amorphous mixed oxide of indium, gallium and zinc in the atomic proportions 3:1:1, In atom (neighbours O at 2.09, 2.11, 2.15 and 2.21 Å; nearest metal In at 3.15 Å; 2.01 Å from the defect) with the most spin in its sphere at an O vacancy holding one H (charge 0; as H on metal; the missing O was bonded to 2 In, 1 Ga and 1 Zn; nearest metals In at 2.0 Å, In at 2.1 Å, In at 2.5 Å, Zn at 2.6 Å and Ga at 3.2 Å)
functional: r2SCAN
remark: not checked against measurements; a learned potential made the glass; this method's Ga and In couplings were 30 to 70% too small in two measured radicals; the isotropic part lacks core polarization; this form is never the stable one in HSE06
a_iso(¹¹⁵In): 2420 MHz
smallest-magnitude principal value of the ¹¹⁵In hyperfine tensor: 2350 MHz
principal value of A(¹¹⁵In) with the second-largest magnitude: 2354 MHz
principal ¹¹⁵In hyperfine coupling constant of greatest magnitude: 2557 MHz

dissociative attachment process e + NOI → I + NO⁻ in the gas phase
functional: r2SCAN-D4//ωB97X-D3(BJ)
remark: not checked against measurements
thermochemical threshold at 0 K: 0.70 eV

an O vacancy with added NH near the interface of amorphous HfO2 on amorphous In2O3, 2.0 Å into the amorphous HfO2 from interface 1
functional: HSE06
remark: one site in one model; a lower structure may be missing; the passivant doesn't stay bonded at the defect; includes a wider rearrangement of the stack; not checked against measurements
dissociation energy into the defect plus a free NH radical (positive if bound), charge +2 conserved: 2.41 eV
energy gain upon attaching a gas-phase NH radical (EF − E_VBM = 0 in amorphous In₂O₃): 6.07 eV
energy gained on binding a free NH radical with the Fermi energy at midgap in amorphous In₂O₃: 4.03 eV

amorphous mixed oxide of indium, gallium and zinc in the atomic proportions 5:1:6, O atom (neighbours Zn at 1.99 Å (which has 4 O), Zn at 2.05 Å (4 O), In at 2.12 Å (5 O), In at 2.20 Å (6 O)), pristine, quenched model 1, 1 eV broadening, energies calibrated against the measured ZnO peak
functional: LAK with a full core hole on r2SCAN geometries
remark: such values missed their lab check; a learned potential made the glass
O K-edge absorption onset at a cross section of 0.25 Mb: 531.86 eV
normalized first moment of the O K-edge XAS spectrum over 528–548 eV: 538.42 eV
oxygen K-edge absorption peak energy (1st of 2 peaks): 534.2 eV
hν at the 2nd of 2 O K-edge absorption maxima: 538.4 eV

gas-phase dissociative ionization e⁻ + SiMe(NH2)3 → Si(NH2)3⁺ + CH3 + 2 e⁻
functional: ωB97M-V//ωB97X-D3(BJ)
remark: not checked against measurements
thermochemical threshold at 0 K: 9.32 eV

amorphous ternary oxide containing indium and gallium in a mole ratio of 1 to 2, In atom (bonded to 5 O; 2.75 Å from the defect) at an O vacancy holding two H (charge 0; as two H on metals; the missing O was bonded to 1 In and 2 Ga; nearest metals Ga at 1.9 Å, In at 2.4 Å, In at 3.1 Å, Ga at 3.3 Å and Ga at 3.4 Å)
functional: LAK on r2SCAN geometries
remark: such values missed their lab check, which had only other elements; a learned potential made the glass; includes a lasting rearrangement of the glass
¹¹⁵In NQCC (C_Q): 101 MHz

gas-phase dissociative electron attachment e⁻ + Sn(OH)(dmamp) → Sn(dmamp) + OH⁻, dmamp: 1-dimethylamino-2-methyl-2-propoxo
functional: PBE0-D3(BJ)//ωB97X-D3(BJ)
remark: not checked against measurements
thermochemical threshold at 0 K: 2.43 eV

monolayer PtSe₂ on monolayer HfS₂ (parallel, AbC AbC → AbC BcA sliding), stacking notation starts at the bottom, capitals mark anions, common in-plane lattice imposed on the layers
functional: LDA
remark: not checked against measurements
peak interlayer shear stress (out of AbC AbC stacking): 609 MPa

indium phosphide (InP), Au dopant on an In site, neutral defect with 2 unpaired electrons
functional: HSE06
remark: from a small supercell, whose images affect the defect strongly
dNN(Au–P): 2.46 angstrom
bond-stretching force constant k between Au and its nearest P neighbor: 3.7 eV/Å²
distance from Au to each of its 2nd to 4th closest P neighbours: 2.46 angstrom
Au–P stretching force constant for the 2nd to 4th nearest P atoms: 3.1 eV/Å²

adsorbate-free Cu(111) against model SiOCH (methylated a-SiO₂, 2.8 Si-bound CH₃ and 1.4 OH per square nanometre), initial uptake of bis(ethylcyclopentadienyl)ruthenium after the inhibitor acetylacetone (enol) (100 Pa; a layer with a one-molecule gap in each cell wherever it stays), precursor pressure of 10 Pa
functional: transition-state theory on r2SCAN+rVV10 (no better than guessing on published processes)
remark: this method missed its lab check on sticking probabilities; first steps on ideal surfaces, not a film's selectivity; one patch of a glass that a learned potential made; the slab may have a lower form; this approach missed its lab check on selectivity; uptake on Cu(111) may be too high; uptake on SiOCH may be too high
base-10 logarithm of the uptake rate on Cu(111) relative to SiOCH at 250 °C: 7.4
base-10 logarithm of the uptake rate on Cu(111) relative to SiOCH at 350 °C: 5.5

O-site vacancy in 2:1 In:Zn amorphous oxide (cation atomic ratio), 168-atom supercell, sample 5
functional: DD-PBE0
remark: a learned potential made the glass; not checked against measurements; corrected for the glass's own relaxation
long-range diffusion barrier relative to the most stable site, q = +2: 1.07 eV

slab model of the monoclinic Hf₀.₅Zr₀.₅O₂ (111) surface (P21/c, free-standing, 2 cation layers), Hf and Zr ordered in alternating planes, 4 × (O → 2 F) per face per 49 Å² surface cell
functional: one-shot HSE06 on r2SCAN+rVV10 orbitals and geometries
remark: not checked against measurements; it may have no barrier to the lower form; only metastable; the k-mesh can miss a band edge
higher of the two faces' vacuum levels minus the valence band edge energy: 11.08 eV
IE (lower-E_vac face): 11.05 eV
electron affinity (EA) at the higher-vacuum-level face: 4.67 eV
E_vac − E_CBM on the side where the vacuum level is lower: 4.64 eV
computed VBM–CBM gap (counting any surface states): 6.4 eV

α-cristobalite SiO₂(101) surface with 2.4 OSi(CH3)3 and 2.4 OH groups per nm², surface Si atom (bonded to O and 2 C, and to F of the adsorbate; 1.5 Å below the adsorbate-free surface's top heavy atom) beside reacted F2 (split into F (on Si) and CH3F (with CH3 from the slab, with no bond to the surface)), surface concentration Γ = 0.61 nm⁻²
functional: r2SCAN ΔSCF on r2SCAN+rVV10 geometries
remark: its lab check passed, but had no case like this; one of several forms of this termination; other products may be lower
Si 2p3/2 XPS peak position on a binding-energy scale zeroed at the adsorbate-free surface's vacuum level and calibrated with one measured line: 106.95 eV
ΔEB(Si 2p3/2) relative to the substrate line: -0.90 eV
Si 2p3/2 XPS shift due to initial-state effects, measured from the substrate's own peak: -0.91 eV
Si 2p3/2 final-state shift vs. the substrate line: 0.01 eV

aqueous cleavage of the B-N bond of B(OH)2-NHB(NH2)2 (a cluster model of boron nitride) by HF with H3O⁺, reactants plus 3 explicit H2O, preformed etchant complex conc. 1 M, associative mechanism
functional: r2SCAN-D4/SMD//B3LYP-D4
remark: this method missed its lab check
Gibbs free energy of the product complex relative to the separated reactants at 25 °C: -46.8 kJ mol⁻¹

HBr-adsorbed a-InGaZnO₄ (6.0 HBr/nm², initially bare surface), simulation cell with a 1.16 nm² cross-section parallel to the surface
functional: HSE06//r2SCAN+rVV10
remark: a rebuilt layer, which a real surface needn't reach; one patch of a glass that a learned potential made
E_VBM − E_vac for the upper half of the slab: -7.69 eV
E_CBM − E_vac for the slab's top half: -5.67 eV

silicon (Si), vacancy-Al pair (v_Si–Al_Si), charge -1, spin 1, about D3d symmetry, nucleus: Al with 6 Si at 2.74 to 2.76 Å, part of the defect, 2.74 Å from the atom with the most spin
functional: PBEsol on HSE06 geometries
remark: the ground state is unsure
²⁷Al CQ: 1.89 MHz
Voronoi spin population of the atom: 0.059 electrons

elementary step SiCl₃I* → SiCl₂I* + Cl* on the Ru/Si-terminated (110) surface of RuSi in the CsCl structure type
functional: r2SCAN+rVV10//rev-vdW-DF2
remark: not checked against measurements
ΔE of reaction with adsorbates at infinite separation: -1.15 eV

(0001) face of AlN with three quarters of its outermost aluminum atoms bound to NH₂ and the remainder to NH₃, Al atom (bonded to O and 2 C, and to N of the surface) of intact adsorbed AlMe2(OiPr), surface concentration Γ = 1.00 nm⁻²
functional: r2SCAN ΔSCF on r2SCAN+rVV10 geometries
remark: its lab check passed, but had no case like this; the slab has an unscreened polarization field; the slab's own field lowers the top's lines by roughly 0.55 eV against the substrate's
ΔEB(Al 2p3/2) relative to the substrate line: -0.72 eV
Al 2p3/2 XPS shift due to initial-state effects, measured from the substrate's own peak: -1.23 eV

polar orthorhombic (Pca21) ZrO2 with Y on 12.5% of the cation sites and Mo on 6.25% of the cation sites, stress-free, one quasi-random Zr26Y4Mo2O64 cell, lowest unconstrained path found for polarization reversal in 32 formula units
functional: r2SCAN+rVV10
remark: not checked against measurements; the path passes a structure below both polar states; its saddle is one of uniform reversal
ferroelectric switching barrier: 11.9 meV per formula unit

the reaction MoCl5* + AlH3* → AlH3Cl* + MoCl4* on Mo(110)
functional: optB88-vdW//rev-vdW-DF2
remark: this method puts whole depositions too far uphill; a bond is so stretched that an adsorbate may be little more than its pieces
ΔE of reaction with adsorbates at infinite separation: -0.91 eV

otherwise H-covered Si(001) with a (2×1) reconstruction, reaction Si2H5* → SiH* + SiH4(g) (elimination from an adsorbed fragment; the group's SiH3 leaves with one of its own H atoms) at the two atoms of one dimer (Ge-Si2H5 and Ge-H), cell cross-section 2.36 nm² parallel to the surface
functional: transition-state theory on ωB97M-V//r2SCAN+rVV10
remark: not checked against measurements; the products lie above the transition state
common logarithm of the rate constant in s⁻¹ for going from the path's initial state over the barrier at 400 °C: -0.1
common logarithm of the rate constant in s⁻¹ for going from the path's initial state over the barrier at 600 °C: 3.1
common logarithm of the rate constant in s⁻¹ for going from the path's initial state over the barrier at 800 °C: 5.1
common logarithm of the rate constant in s⁻¹ for going from the path's initial state over the barrier at 1000 °C: 6.5

SiH₂I₂ adsorbed on the (131) surface of C54-phase TiSi₂ with mixed Si/Ti termination (lattice parameters a < b < c)
functional: optB88-vdW//rev-vdW-DF2
remark: the same calculation in rev-vdW-DF2 missed its lab check on binding energies; an adsorbate has partly split; some starts fell apart, so it may be short-lived
Gibbs adsorption energy within the harmonic approximation at 200 °C and 10 Pa: -0.98 eV
Gibbs adsorption energy within the harmonic approximation at 300 °C and 10 Pa: -0.72 eV
Gibbs adsorption energy within the harmonic approximation at 400 °C and 10 Pa: -0.46 eV

AlLaSi₂ (P-3m1, #164), r2SCAN-relaxed structure
functional: HSE06
average Fermi velocity: 7.64 ×10⁵ m/s

third intermediate in the aqueous cleavage of the Si-N bond of Si(OH)3-N(SiH3)2 (a cluster model of silicon nitride) by HF with H3PO4, 3 further explicit waters, etchant at 1 mol/L, its parts already together, associative path; at this point: adduct
functional: ωB97M-V/SMD//B3LYP-D4
Si-N WBO (bond to leaving group): 0.43
IAO partial charge of the central Si: 1.91 e
IAO charge on the leaving N: -1.09 e
WBI of the newly formed Si–F bond: 0.59

4H-silicon carbide, In dopant on a Si site, 4H polytype, charge 0, spin 1/2, on the hexagonal site of Si, about C1 symmetry, nucleus: C with 3 Si at 1.85 to 1.86 Å and 1 In at 2.18 Å, with the most spin
functional: HSE06
principal ¹³C hyperfine coupling constant of smallest magnitude: -2.20 MHz
¹³C hyperfine tensor eigenvalue with the second-largest absolute value: -2.41 MHz
largest-magnitude principal value of the ¹³C hyperfine tensor: 88.9 MHz
part of the ¹³C hyperfine constant a_iso due to core-electron spin polarization: -35.4 MHz

amorphous ternary oxide containing indium and gallium in a mole ratio of 1 to 5, O atom (bonded to 3 Ga; 3.18 Å from the defect) at an O vacancy (charge 0; the missing O was bonded to 3 Ga; nearest metals Ga at 1.5 Å, Ga at 1.6 Å, Ga at 2.2 Å, Ga at 3.5 Å and Ga at 3.9 Å)
functional: r2SCAN
remark: not checked against measurements; a learned potential made the glass; with the core hole its sign may differ
O 1s binding energy shift without final-state effects, relative to the O average in the defect-free film: -0.46 eV
initial-state O 1s core-level binding energy shift relative to the same atom in the defect-free structure: -0.10 eV

amorphous HfO₂ surface with OH at an areal density of 6.7 nm⁻², surface O atom (bonded to H and Hf, and to Al of the adsorbate; donating an H bond to O; 1.3 Å below the adsorbate-free surface's top heavy atom) beside intact adsorbed AlEt3, surface concentration Γ = 0.84 nm⁻²
functional: r2SCAN+rVV10
remark: one small patch, and a learned potential made the glass
bond distance R(O–H): 0.99 angstrom
bond distance R(O–Hf): 2.09 angstrom
O–Al bond length to the adsorbate: 1.89 angstrom
H···O distance as donor D in D–H···O: 1.80 angstrom

Ru_ad on hcp Ru(10-10), in a larger cell of 165 sites, ideal cut, lowest-energy termination
functional: RPBE
remark: not checked against measurements; may include the magnetism of the slab's underside; uses lower magnetic states in which it wasn't relaxed
formation energy relative to the bulk: 0.68 eV

methylated silica glass (SiCOH) with three Si atoms for every two methyl groups (simulation cell Si₂₇C₁₈O₄₅H₅₄), reaction Si-CH3 + H2 → Si-H + CH4 of one molecule with one Si-CH3 bond, single site chosen for a low-energy product: bond length 1.84 Å, Si under attack with 3 O and 1 C neighbors, departing C with 3 H and 1 Si neighbors and angles to the bond of 107°, 112° and 113°
functional: rev-vdW-DF2 on r2SCAN+rVV10 geometries
remark: the same calculation in r2SCAN+rVV10 missed its lab check on reaction energies; the glass is a bond-switching model
energy change on reaction (starting from the free gas and the empty glass, by-product lost to the gas phase, negative if energetically favoured): -0.18 eV

the gas-phase reaction ScBr3 → ScBr2 + Br
functional: ωB97M-V//PBE0-D3(BJ)
remark: not checked against measurements; unsure, as CCSD(T) disagrees
ΔH_rxn at 298 K: 407.7 kJ mol⁻¹

Ru(OH)₂ + O⁺ + 2e⁻ channel in the electron ionization of gas-phase RuO(OH)₂
functional: CCSD(T)//ωB97X-D3(BJ)
remark: not checked against measurements; a large triples correction; a ground state's spin is unsure
thermochemical threshold at 0 K: 18.21 eV

hydroxylated monoclinic ZrO2(-111), with 4.5 bridging OH per nm², reaction O-H* + MoCp2H2 → O-MoH(C5H5)2* + H2 (MoCp2H2 = bis(cyclopentadienyl)dihydridomolybdenum), 1.33 nm² cell
functional: optB88-vdW//r2SCAN+rVV10
remark: r2SCAN+rVV10 missed its lab check on barriers; includes a rearrangement of the surface
ΔE‡ (from the adsorbed state): 1.81 eV